half-Heusler ZrRhSb (331) by r2SCAN meta-GGA (remark: may be polar) -> surface energy 1.88 J/m2
Y2TeS (01-12) (space group R3m) by r2SCAN meta-GGA -> surface energy 0.86 J/m2
EuSnI4 (10-1) (space group P2/m) by r2SCAN meta-GGA -> surface energy 0.10 J/m2
NdFe6Ga6 (001) (space group Immm) by r2SCAN meta-GGA -> surface energy 1.55 J/m2
Ti2MnCu (221) (space group Fm-3m), no spin by r2SCAN meta-GGA -> surface energy 2.38 J/m2
Ag3Au5 (111) (space group Cmmm) by r2SCAN meta-GGA -> surface energy 1.02 J/m2
TlSe-type TlInS2 (space group I4/mcm), (110) surface by r2SCAN+rVV10 (remark: may be polar) -> surface energy 0.81 J/m2
Ta3Mn7FeAl (01-11) (space group P3m1) by r2SCAN meta-GGA -> surface energy 2.32 J/m2